crystal & space group & system & functional & remark & result \\
\hline
hexagonal LaAuSi & P$\bar{6}$m2 & - & SOGGA & - & density of states N(E) averaged over approximately E$_F$ ± 0.4 eV 0.698 states/eV per atom \\
cubic TaSb & P2$_1$3 & - & PBEsol & - & density of states N(E) averaged over approximately E$_F$ ± 0.4 eV 0.684 states/eV per atom; Hill shear modulus 72.67 GPa; Hill Young's modulus E$_H$ 189.3 GPa; C11 262.8 GPa; C12 108.3 GPa; C44 69.76 GPa \\
orthorhombic HfTi$_2$Mo$_9$ & Immm & - & r2SCAN+SOC & - & density of states N(E) averaged over approximately E$_F$ ± 0.4 eV 0.658 states/eV per atom; alloy formation enthalpy from the Immm parent compounds TiMo$_3$ and HfMo$_3$ 4.912 meV/atom \\
tetragonal ordered TiPdNiIn$_{0.5}$Al$_{0.5}$ & P$\bar{4}$m2 & Li replacing Pd, 1/8 substitution & HSE06 & - & density of states N(E) averaged over approximately E$_F$ ± 0.4 eV 0.519 states/eV per atom \\
rhombohedral Co$_2$PdNiTe$_6$ & R3 & neutral Pd-on-Co antisite defect (next to 1 Pd and 6 Te), cell size N$_{atoms}$ = 30 & PBEsol & - & density of states N(E) averaged over approximately E$_F$ ± 0.4 eV 0.650 states/eV per atom \\
CaGa4 & Fmmm & - & HISS & - & density of states N(E) averaged over approximately E$_F$ ± 0.4 eV 0.168 states/eV per atom \\
Heusler Co$_2$FeSi & - & Al replacing Co, 1/16 substitution & HSEsol & - & density of states N(E) averaged over approximately E$_F$ ± 0.4 eV 0.112 states/eV per atom; spin polarisation of the electronic states near the Fermi level 87.19 %; total spin moment m$_s$ of the cell 48 μ_B; largest local spin magnetic moment μ$_{spin}$ 3.340 μ_B \\
orthorhombic NbRh & Pmma & In replacing Rh (site 1 of 2), 1/12 substitution & rVV10 & - & density of states N(E) averaged over approximately E$_F$ ± 0.4 eV 0.863 states/eV per atom \\
hexagonal Ni$_2$Cu$_3$Al$_3$ & P$\bar{6}$2m & neutral Cu vacancy, cell size N$_{atoms}$ = 24 & r²SCAN & - & density of states N(E) averaged over approximately E$_F$ ± 0.4 eV 0.327 states/eV per atom \\
β-Nb2C & P-31m & Ag substituting for Nb, 1 in 18 & PBEsol & - & density of states N(E) averaged over approximately E$_F$ ± 0.4 eV 0.498 states/eV per atom \\
Mg7Sb & Fm-3m & Li substituting for Mg (next to 12 Mg), 1 in 28 & r²SCAN & - & density of states N(E) averaged over approximately E$_F$ ± 0.4 eV 0.375 states/eV per atom \\
monoclinic RuCu$_4$Al$_5$ & Cm & neutral Al vacancy (next to 5 Al, 4 Cu and 2 Ru), cell size N$_{atoms}$ = 30 & HSE06 & - & density of states N(E) averaged over approximately E$_F$ ± 0.4 eV 0.285 states/eV per atom \\
tetragonal SrCa$_2$LaIr & P4/mmm & neutral Ca-on-Sr antisite defect, cell size N$_{atoms}$ = 30 & MS0 & - & density of states N(E) averaged over approximately E$_F$ ± 0.4 eV 0.692 states/eV per atom \\
trigonal niobium monosulfide (NbS) & P$\bar{3}$m1 & Mo replacing Nb, 1/18 substitution & TM & - & density of states N(E) averaged over approximately E$_F$ ± 0.4 eV 0.637 states/eV per atom \\
monoclinic La$_5$Pd$_5$Zn$_2$ & C2/m & neutral La vacancy (10-fold site), cell size N$_{atoms}$ = 36 & HSEsol & - & density of states N(E) averaged over approximately E$_F$ ± 0.4 eV 0.561 states/eV per atom \\
hexagonal CoCuSn$_2$ & P$\bar{6}$m2 & - & AM05 & - & density of states N(E) averaged over approximately E$_F$ ± 0.4 eV 0.734 states/eV per atom \\
MnSnIn4S8 & R3m & neutral S interstitial, 28-atom cell & r²SCAN & not the ground state & density of states N(E) averaged over approximately E$_F$ ± 0.4 eV 0.124 states/eV per atom; spin polarisation of the electronic states near the Fermi level 37.26 %; total spin moment m$_s$ of the cell 7.908 μ_B; largest local spin magnetic moment μ$_{spin}$ 4.119 μ_B \\
Na2MgIrO4 & P2/m & - & LAK & - & density of states N(E) averaged over approximately E$_F$ ± 0.4 eV 0.200 states/eV per atom; spin polarisation of the electronic states near the Fermi level -85.19 %; largest local spin magnetic moment μ$_{spin}$ 0.695 μ_B \\
tetragonal Ba$_4$LaO$_5$ & I4 & - & PBEsol & - & density of states N(E) averaged over approximately E$_F$ ± 0.4 eV 0.212 states/eV per atom \\
rhombohedral Ti$_2$GeN & R$\bar{3}$m & neutral N vacancy, cell size N$_{atoms}$ = 28 & HSE06 & - & density of states N(E) averaged over approximately E$_F$ ± 0.4 eV 0.476 states/eV per atom \\
orthorhombic Nb$_2$MoVS$_8$ & Pmm2 & - & LDA & - & density of states N(E) averaged over approximately E$_F$ ± 0.4 eV 0.599 states/eV per atom; spin polarisation of the electronic states near the Fermi level -3.05 %; largest local spin magnetic moment μ$_{spin}$ 0.794 μ_B \\
FePt6Cu & Fm-3m & neutral Fe-on-Cu antisite, 32-atom cell & HSE06 & not the ground state & density of states N(E) averaged over approximately E$_F$ ± 0.4 eV 0.445 states/eV per atom; spin polarisation of the electronic states near the Fermi level 9.61 %; largest local spin magnetic moment μ$_{spin}$ 3.824 μ_B \\
tetragonal La$_2$Rh$_3$ZnP$_4$ & P$\bar{4}$m2 & neutral P vacancy (site 2 of 3), cell size N$_{atoms}$ = 30 & r2SCAN+SOC & - & density of states N(E) averaged over approximately E$_F$ ± 0.4 eV 0.388 states/eV per atom \\
orthorhombic TiW$_2$MoAl$_{12}$ & Pmm2 & neutral W vacancy (site 2 of 2), cell size N$_{atoms}$ = 32 & PBEsol & - & density of states N(E) averaged over approximately E$_F$ ± 0.4 eV 0.371 states/eV per atom \\